First-principles data

AlSiSe3(10-13) surface (P-31m), outermost layer Se, subsurface Se, half a plane of Si, Se, Al, Se and Se; r2SCAN+rVV10; outward displacement of the outermost Se atoms relative to the slab centre: -0.08 angstrom
InLiP2O7(100) surface (P21), outermost layer O, subsurface O; r²SCAN; outward displacement of the outermost O atoms relative to the slab centre: -0.11 angstrom
ThGeSe(101) surface (I4/mmm), outermost layer half a plane of Ge, subsurface Se; r²SCAN; outward displacement of the outermost Ge atoms relative to the slab centre: -0.10 angstrom
InPd2Sr2(110) surface (C2/c), outermost layer half a plane of Sr, subsurface Pd; r²SCAN; outward displacement of the outermost Sr atoms relative to the slab centre: -0.18 angstrom
C8H16CoO12(001) surface (P-1), outermost layer H, subsurface H and O; r2SCAN+U+rVV10; outward displacement of the outermost H atoms relative to the slab centre: -0.07 angstrom
RuCr2Sr6O12(001) surface (C2/m), outermost layer 3 O, subsurface 3 Sr; r²SCAN; outward displacement of the outermost O atoms relative to the slab centre: -0.03 angstrom
MnP-type PtGe (Pnma), (011) surface, ending in Ge over Pt; r²SCAN; outward displacement of the outermost Ge atoms relative to the slab centre: -0.03 angstrom
wakefieldite (VYO4), (101) slab, outermost layer Y, subsurface 2 O; r²SCAN; outward displacement of the outermost Y atoms relative to the slab centre: -0.36 angstrom
urusovite CuAlO5As(10-2) surface, outermost layer O, subsurface O; r²SCAN; outward displacement of the outermost O atoms relative to the slab centre: 0.24 angstrom
KPO2F2(210) surface (Pnma), outermost layer F, subsurface OF; r²SCAN; outward displacement of the outermost F atoms relative to the slab centre: 0.67 angstrom
Y2CuFeO6 (P21/c), (010) surface, ending in 2 O over Y; r2SCAN+U; outward displacement of the outermost O atoms relative to the slab centre: -0.21 angstrom
Pd4Mn(121) surface (I4/m), outermost layer Pd4Mn, subsurface Pd4Mn; r²SCAN; outward displacement of the outermost Pd atoms relative to the slab centre: -0.01 angstrom; outward displacement of the outermost Mn atoms relative to the slab centre: -0.07 angstrom
NiNbB(110) surface (Cmcm), outermost layer Nb, subsurface Ni; r²SCAN; outward displacement of the outermost Nb atoms relative to the slab centre: -0.16 angstrom
B33 HfPt (Cmcm), (001) surface, ending in HfPt over HfPt; r²SCAN; outward displacement of the outermost Hf atoms relative to the slab centre: -0.13 angstrom; outward displacement of the outermost Pt atoms relative to the slab centre: -0.07 angstrom
AgOF(11-1) surface (P-1), outermost layer AgOF, subsurface AgOF; r²SCAN; outward displacement of the outermost Ag atoms relative to the slab centre: -0.07 angstrom; outward displacement of the outermost F atoms relative to the slab centre: -0.01 angstrom; outward displacement of the outermost O atoms relative to the slab centre: 0.29 angstrom
2H-InCuO2(10-10) surface (P63/mmc), outermost layer CuO2, subsurface 2 In; r²SCAN; outward displacement of the outermost Cu atoms relative to the slab centre: -0.12 angstrom; outward displacement of the outermost O atoms relative to the slab centre: -0.03 angstrom
PtSr2Ge(10-1) surface (P21/m), outermost layer Sr, subsurface Sr and PtGe; r²SCAN; outward displacement of the outermost Sr atoms relative to the slab centre: -0.07 angstrom
Al2Zn2La(112) surface (I4/mmm), outermost layer Zn, subsurface LaAl2; r²SCAN; outward displacement of the outermost Zn atoms relative to the slab centre: -0.18 angstrom
LaInF6 (Fm-3m), (210) surface, ending in F over F, F, LaInF2 and F; r²SCAN; outward displacement of the outermost F atoms relative to the slab centre: 0.07 angstrom
Gd2CuS2O14Te2(011) surface (P-1), outermost layer half a plane of O, subsurface O, half a plane of S, O, half a plane of O and Gd; r²SCAN; outward displacement of the outermost O atoms relative to the slab centre: -0.13 angstrom
GdTe2(100) surface (P4/nmm), outermost layer GdTe2, subsurface GdTe2; r2SCAN+rVV10; outward displacement of the outermost Gd atoms relative to the slab centre: -0.39 angstrom
LaSiP3(102) surface (P21/c), outermost layer 0.5 P (out of SiP), subsurface La, P, SiP0.5 (out of SiP) and P; r²SCAN; outward displacement of the outermost P atoms relative to the slab centre: -0.44 angstrom
beta-NiS(11-20) surface, outermost layer S, subsurface Ni; r²SCAN; outward displacement of the outermost S atoms relative to the slab centre: 0.13 angstrom
IrTi(111) surface (Pm-3m), outermost layer half a plane of Ti, subsurface Ir; r²SCAN; outward displacement of the outermost Ti atoms relative to the slab centre: -0.21 angstrom